DFT results

crystal, symmetry, case, theory, remark, result
ordered Hf0.5Zr0.5O2, "Pc, monoclinic", "carbon-gallium pair (C_O–Ga_Hf), polar orthorhombic phase, Hf and Zr in alternate (001) planes, charge 0, spin 1/2, on the O site with 2 Hf and 1 Zr at a mean 2.11 Å, about C1 symmetry, nucleus: O with 2 Zr at 2.03 to 2.16 Å and 1 Hf at 2.07 Å, 2.7 Å from the atom with the most spin", DD-PBE0 on HSE06 geometries, this charge is never the stable one, isotropic ¹⁷O hyperfine constant A_iso -12.0 MHz; anisotropic ¹⁷O hyperfine coupling constant b (A∥ = a + 2b) -4.89 MHz; ¹⁷O quadrupole coupling constant 1.46 MHz; Voronoi spin population of the atom 0.032 electrons
hydrolytic cleavage of the hafnium–oxygen bond of the HfO2 model compound Hf(OH)3-OHf(OH)3 by H3O⁺ in aqueous acid, -, "2 extra explicit H2O, [etchant] = 1 M, hydrolysis pathway", LC-ωPBE-D3(BJ)/SMD//B3LYP-D4, "this method missed its lab check; the metal has fewer neighbors than in many solids, so may react far more easily than its film; the metal may hold too few waters; ωB97M-V's barriers on metals are below measured ones; forms with a further bridge, which can be much lower, were left out", activation free energy at 25 °C (largest rise from the reactants or any earlier minimum) 55.4 kJ mol⁻¹; base-10 logarithm of the per-bond Eyring rate in s⁻¹ at 25 °C and an etchant concentration of 1 mol L⁻¹ 3.1
wurtzite ZnO with Li on 25% of the cation sites and In on 25% of the cation sites, -, "stress-free, one quasi-random Zn24Li12In12O48 cell, lowest unconstrained path found for polarization reversal in 48 formula units", HSE06 on r2SCAN+rVV10 geometries, not checked against measurements, activation barrier for ferroelectric switching 27.6 meV per formula unit
cubic Y2O3, Ia-3, "F on O's site next to Si on Y's site, charge +2, C1 symmetry, local vibrational mode: the 3rd highest of 4, mainly a stretch of O-Si", HSE06 at r2SCAN's lattice, "its lab check passed, but had no case like this", ω_harm 764 1/cm
amorphous 2:1:2 indium-gallium-zinc oxide, -, "O vacancy with one H 3.6 Å away (charge 0; as H on metal; the missing O was bonded to 1 In, 1 Ga and 1 Zn; the metals nearest to the vacant site are In at 1.9 Å, In at 2.0 Å, In at 2.1 Å, In at 3.3 Å and In at 3.8 Å)", HSE06 on r2SCAN geometries, not checked against measurements; a learned potential made the glass; this form is never the stable one in HSE06, "second-moment width √M2 of the full In, Ga and H ESR hyperfine envelope 223.5 mT; square root of the second central moment of the full EPR spectrum due to In, Ga and H hyperfine interactions without the nucleus contributing most 82.3 mT; effective fraction of the ~160-atom cell over which the spin is delocalised (participation ratio) 0.066"
"monoclinic ZrO2, space group P21/c, with Ca on 6.25% and W on 6.25% of cation sites", -, "zero stress, one Zr28Ca2W2O64 special quasirandom structure (SQS)", HSE06 on r2SCAN+rVV10 geometries, not checked against measurements, "HOMO offset relative to the polar orthorhombic Pca2_1 phase, with levels aligned at the anions -0.03 eV; E_CBM − E_CBM(polar Pca21 phase), aligned at the anions -0.09 eV"
GeO2/Ge(111) stack, -, O atom (bonded to 2 Ge at 1.72 to 1.79 Å with an angle of 138°; 3.4 Å from the defect's centre; 0.5 Å into the amorphous GeO2 from the interface) at a Ge dangling bond (backed by three Ge) (charge -1; 0.5 Å into the Ge from the interface) in a stack, HSE06, one small model of the interface, "q_O (IAO, ground state) -0.83 e"
Pt(111)/w-Al0.67Sc0.33N(0001)/Pt(111) capacitor in short circuit, -, "thickness 8 cation planes, zigzag-ordered alloy, fcc Pt electrode strained to the film, abrupt single-domain model, top-interface electrode layer adjacent to the film made entirely of Ru, polarization oriented toward the top interface", RPBE on r2SCAN+rVV10 geometries, not checked against measurements, "ΔΦB,n,top relative to the unmodified interface -0.35 eV"